Crystal  Case  Method  Remark  Equilibrium charge state with EF = E_VBM of In0.5Ga0.5As [e]  Thermodynamically stable charge state at EF = E_CBM in In0.5Ga0.5As [e]
As dangling-bond defect (two As–Ga back bonds, one As–In) after F addition, in the interfacial region of Al2O3 on In0.5Ga0.5As(110)  0.6 Å into the In0.5Ga0.5As from interface 1, the upper (110) face of In0.5Ga0.5As against Al2O3  HISS  one site in one model; shallow levels aren't counted; a lower structure may be missing; the passivant doesn't stay bonded at the defect; the defect moves or rebonds away from this site  0.00  -2